Simulation summary

The (100) surface of BaMg2PtAu [I4mm] (4.4 Å film) was studied in vdW-DF3-opt1 (remark: doubtful), where its DOS near E_F (about ±0.2 eV) equals 0.651 states/eV per atom.